First-principles data

scalar-relativistic LDA run on an isolated pair of neutral P and Cs atoms, lowest electronic state found, spin-unrestricted (remark: unlike r2SCAN's) finished: Nα − Nβ at R = 0.25 Å = 2, Nα − Nβ at R = 1 Å = 0.00, Nα − Nβ at R = 2.4 Å = 0.00
r2SCAN run on In-Zn-O in the amorphous phase (In:Zn at. ratio 1:1), O atom (bonded to 2 In and 2 Zn; 3.19 Å from the defect) at interstitial H (charge -1; as a hydroxyl; nearest metals Zn at 2.5 Å, Zn at 2.5 Å, Zn at 2.6 Å, In at 2.6 Å and In at 2.6 Å) (remark: such values missed their lab check; a learned potential made the glass; metals trap two of the electrons, and in HSE06 such forms are almost never as stable as charge +1) finished: ¹⁷O C_Q = -1.11 MHz, asymmetry parameter of the nuclear quadrupole interaction = 0.68
r2SCAN on HSE06 geometries run on 4H-SiC, pair made of H in an interstitial position and O in an interstitial position (H_{i}–O_{i}), 4H polytype, charge 0, spin 1/2, about C1 symmetry, nucleus: H with 1 C at 1.09 Å, part of the defect, 2.24 Å from the atom with the most spin (remark: this charge is never the stable one) finished: A_iso(¹H) = -0.80 MHz, ¹H anisotropic hyperfine constant b (A∥ = a + 2b) = 1.53 MHz, spin density integrated over the atom's Voronoi cell = 0.010 electrons
ωB97M-V//r2SCAN+rVV10 run on amorphous InGaZnO4 surface with an OH density of 6.9 nm⁻², tricarbonyl(trimethylenemethane)ruthenium adsorbed, slab cell with a surface area of 1.16 nm² (remark: not checked against measurements; one patch of a glass that a learned potential made; the slab has a lower form) finished: molecular adsorption energy (negative if bound) = -0.80 eV
RPBE//rev-vdW-DF2 run on the reaction RhO(hfac)* → Rh(hfac)* + O* on Rh(111), hfac: hexafluoroacetylacetonate finished: reaction barrier measured from the adsorbed reactant = 0.50 eV
PBEsol run on Ga-doped wurtzite Al0.75Sc0.25N with Ga on 16.7% of cation sites, (0001) thin film under 0% biaxial strain, one quasirandom Al28Sc12Ga8N48 supercell, monodomain state (remark: not checked against measurements) finished: stiffness tensor element c11 = 306 GPa, stiffness tensor element c12 = 143 GPa, stiffness tensor element c13 = 124 GPa, stiffness tensor element c33 = 239 GPa, stiffness tensor element c44 = 92 GPa
HISS run on an O vacancy with added F near the interface of amorphous SiO2 on amorphous InGaZnO4 (model 2), 5.7 Å into the amorphous SiO2 from interface 2 (remark: one site in one model; not checked against measurements) finished: dissociation energy for release of a free F atom, defect charge q = +1 in both initial and final states = 7.04 eV, dissociation energy for release of a free F atom, defect charge q = 0 in both initial and final states = 5.55 eV, E_bind of F (isolated-atom reference, positive = stable against loss of the atom), EF at the amorphous InGaZnO4 VBM = 3.69 eV, Eb(F) at EF = midgap of a-InGaZnO4 (vs. free F atom, Eb > 0 means bound) = 5.46 eV, binding energy with respect to atomic F (positive = exothermic binding) at EF = EC of amorphous InGaZnO4 = 6.28 eV
r2SCAN with spin–orbit coupling + Boltzmann transport with a constant relaxation time run on YCuSb2 [P4/nmm], r2SCAN structure (remark: the same calculation in r2SCAN missed its lab check on Hall coefficients for a constant mean free path; the mean Hall coefficient's sign depends on the scattering that is assumed; so anisotropic that a polycrystal's value can lie far from the mean) finished: normal Hall coefficient at 295 K (low field along a, negative for n-type conduction) = -9.34 ×10⁻¹⁰ m³/C, low-field ordinary Hall coefficient RH at 295 K for B ∥ c = 0.892 ×10⁻¹⁰ m³/C, ordinary Hall effect (OHE) coefficient averaged over orientations at 295 K (weak field, negative for electrons) = -5.93 ×10⁻¹⁰ m³/C
PBEsol run on perovskite-type SrHfO3 in which aluminum replaces 1 of the hafnium atoms and fluorine replaces 1 of the oxygen atoms in 8 formula units, lowest-energy configuration found, zero stress, space group P1, pseudocubic axes with a ≤ b ≤ c (remark: not checked against measurements; includes local shifts around the defects) finished: mean Hf polar displacement ⟨ua⟩ = 0.000 Å, mean Hf polar displacement along the b axis = 0.005 Å, mean polar displacement Δ_Hf along c = 0.029 Å, polarization estimated from nominal ionic charges = 2.3 μC/cm2
PBEsol + Boltzmann transport with a constant mean free path run on Mo2IrB2 [Pnnm, No. 58], structure optimized with r2SCAN, axes chosen so that b > a > c (remark: the same calculation in r2SCAN missed its lab check; the mean Hall coefficient's sign depends on the scattering that is assumed) finished: normal Hall coefficient at 295 K (low field along a, negative for n-type conduction) = -2.32 ×10⁻¹⁰ m³/C, low-field Hall coefficient R0 for H ∥ b at T = 295 K = -1.24 ×10⁻¹⁰ m³/C, low-field ordinary Hall coefficient RH at 295 K for B ∥ c = 3.38 ×10⁻¹⁰ m³/C, ordinary Hall effect (OHE) coefficient averaged over orientations at 295 K (weak field, negative for electrons) = -0.062 ×10⁻¹⁰ m³/C
transition-state theory on r2SCAN+rVV10 (no better than guessing on published processes) run on bare W(110) versus amorphous Si3N4 with 4.3 NH2 and 4.3 NH per nm², initial uptake of HfCl4 after the inhibitor CF3COOH (100 Pa; a layer with a one-molecule gap in each cell wherever it stays), precursor at 10 Pa (remark: this method missed its lab check on sticking probabilities; first steps on ideal surfaces, not a film's selectivity; one patch of a glass that a learned potential made; the slab has a lower form; this approach missed its lab check on selectivity; uptake on Si3N4 may be too high; uptake on W(110) is rough) finished: lg of the substrate-to-substrate uptake rate ratio, W(110) divided by Si3N4, T = 150 °C = 3.1, lg of the substrate-to-substrate uptake rate ratio, W(110) divided by Si3N4, T = 250 °C = 3.5
r2SCAN+rVV10 run on barium-doped TiO2 anatase (1 Ba in place of titanium and 1 vacant oxygen site in 8 formula units), lowest-energy ordering found, mechanically free, monoclinic Cm, ideal anatase axes chosen so that a ≤ b (remark: not checked against measurements; the anatase cell is probably only metastable; the anatase cell is partly reconstructed; functionals give different space groups) finished: lattice parameter a = 3.653 Å, cell parameter along the b axis = 3.883 Å, c = 10.610 Å, volume per f.u. = 37.28 Å^3, greatest deviation of any interaxial angle from 90° = 7.7 deg
HSE06-D3(BJ)//r2SCAN+rVV10 run on α-quartz SiO2(0001) with a silanol number of 9.7 OH/nm² (all geminal), etch step (*O)2SiF(OH) + HCl(g) → (*O)2SiClF + H2O(g) (HCl replacing OH), 1.44 nm² slab model finished: computed pre-reaction bandgap of the thin slab with surface states = 7.45 eV, vacuum-referenced highest occupied eigenvalue of the slab prior to the step = -9.12 eV, slab LUMO energy vs. vacuum before the reaction step = -1.67 eV, computed thin-slab band gap including surface states after the reaction step and removal of any gaseous product = 7.42 eV, vacuum-aligned highest occupied level of the product slab, free of gaseous products = -9.12 eV, E_LUMO of the reacted slab (E_vac = 0, any gas product removed) = -1.70 eV
r2SCAN on r2SCAN+rVV10 geometries run on amorphous Si42C10O64 cell representing H-free SiOC with 9 at.% C, one HF molecule (remark: not checked against measurements; the glass is a bond-switching model; for the intact gas, which may also react with the glass; in some cells a lower path may be missing, or one of the path's saddles is unconfirmed, so the barrier may be too low) finished: median permeation barrier over 5 cells (highest point on the lowest-barrier path through the glass, relative to the free gas) = -0.07 eV, median diffusion barrier over 5 cells (highest point on the lowest-barrier path through the glass, relative to the lowest-energy site) = 0.39 eV
optB88-vdW//rev-vdW-DF2 run on CH3CH2CH2C adsorbed on Si-terminated Mo3Si(110) (remark: the same calculation in rev-vdW-DF2 missed its lab check) finished: reaction energy of formation from gaseous CH4 and gaseous H2 = 2.86 eV
transition-state theory on r2SCAN+rVV10 run on bare Mo(110), reaction C5H13O2Si* + H2O → C5H14O3Si + H* at a full inhibitor layer of trimethoxy(propyl)silane (bound by Si(nPr)(OMe)3 → SiC5H13O2* + CH2O* + ½ H2; 2.0 per nm²), 1.54 nm² cell, gas at 10 Pa (remark: this method missed its lab check on layers' densities and losses; a higher saddle may lie on the way; a lower path may exist; with estimated vibrations) finished: log₁₀ of the Arrhenius prefactor for the surface reaction starting from the adsorbed state, in s⁻¹, at 250 °C = 13.4, log10[k(250 °C)/s⁻¹] for the adsorbed precursor state reacting = -5.4
DD-PBE0 + transition-state theory with r2SCAN prefactors run on interstitial H in a non-crystalline In-Ga-Zn mixed oxide (In:Ga:Zn = 1:3:6 by moles of metal), number of atoms: 154, sample index: 2 (remark: a learned potential made the glass; the activation energy is too high, to judge by measurements) finished: activation energy Ea for diffusion of the defect with charge +1 between 100 and 400 °C = 1.29 eV, base-10 logarithm of the diffusivity prefactor D0 in cm²/s in the +1 charge state, 100–400 °C = -0.6
rev-vdW-DF2 run on gaseous MgNb2(C2H6O)2(OEt)12 (C2H6O has SMILES CCO), from the crystal with space group P-1, 1 formula unit per primitive cell, an ordered model of a disordered crystal finished: μ = 0.13 D, Nb-O bond length (avg.) = 1.993 Å, Mg-O bond length (avg.) = 2.087 Å, mean bridged Mg-Nb distance = 3.294 Å
LDA run on lithium- and scandium-codoped wurtzite ZnO, with 25% and 25% of cation sites occupied, respectively, zero stress, one Zn24Li12Sc12O48 special quasirandom structure (SQS) (remark: not checked against measurements) finished: electromechanical coupling coefficient k_t² = 35.7 %
r2SCAN on HSE06 geometries run on sinoite (Si2N2O), pair made of a C dopant on a N site and a C dopant on a N site (CN–CN), charge +1, spin 1/2, about C1 symmetry, nucleus: C with 3 Si at 1.84 to 1.86 Å, part of the defect, 2.68 Å from the atom with the most spin (remark: this charge is never the stable one; in a test radical the isotropic part was over 25% off the all-electron value) finished: ¹³C isotropic hyperfine parameter a_iso = 41.9 MHz, anisotropic ¹³C HFC A_aniso (A∥ = A_iso + 2A_aniso) = 20.8 MHz
r2SCAN ΔSCF on r2SCAN+rVV10 geometries run on H–Si(100)(2×1) with one Si–H bond per dimer atom, surface Si atom (bonded to H and 3 Si, and to Ru of the adsorbate; 0.2 Å below the adsorbate-free surface's top heavy atom) beside the adsorbed product of the step Si-H* + Ru(EtCp)(dmpd) → Si-Ru(EtCp)* + Hdmpd (dmpd = 2,4-dimethylpentadienyl), surface coverage 0.85 nm⁻² (remark: its lab check passed, but had no case like this; the product may have lower forms) finished: BE(Si 2p3/2) relative to E_vac of the surface prior to adsorption (single-line experimental calibration) = 103.95 eV, XPS chemical shift of Si 2p3/2 from the substrate component = 0.10 eV, initial-state contribution to the Si 2p3/2 core-level shift relative to the substrate peak = 0.09 eV, screening component of the substrate-referenced silicon 2p3/2 binding-energy shift = 0.01 eV
optB88-vdW//rev-vdW-DF2 run on the reaction Sc(acac)3* → Sc(CH3C(O)CHC(CH2)O)(acac)2* + H* on Al/Sc-terminated Al3Sc(111), acac: acetylacetonate (remark: this method puts whole depositions too far uphill) finished: reaction energy for separately adsorbed reactants and products = -0.16 eV
r2SCAN+rVV10 run on 180° domain wall on the (010) plane of Pca2_1 ZrO2, model with retained tetragonal pattern and half-cell polar-layer offset, -1% biaxial strain perpendicular to the polarization axis finished: average length of the bonds formed by Zr within a ferroelectric domain = 2.151 Å, mean bond length dav of Zr in the domain-wall layer = 2.185 Å, average bond distance around Zr in the transition state of domain-wall migration = 2.230 Å
r2SCAN + transition-state theory run on H_i in a-Ga-Zn-O (Ga:Zn = 2:1), number of atoms: 168, sample index: 4 (remark: a learned potential made the glass; the activation energy is too high, to judge by measurements) finished: log10 of the defect diffusion coefficient in cm²/s at 100 °C, with the Fermi level at the CBM and trapping at charge -1 = -18.9, log10 of the defect diffusion coefficient in cm²/s at 200 °C, with the Fermi level at the CBM and trapping at charge -1 = -15.0, log10 of the defect diffusion coefficient in cm²/s at 300 °C, with the Fermi level at the CBM and trapping at charge -1 = -12.5, log10 of the defect diffusion coefficient in cm²/s at 400 °C, with the Fermi level at the CBM and trapping at charge -1 = -10.7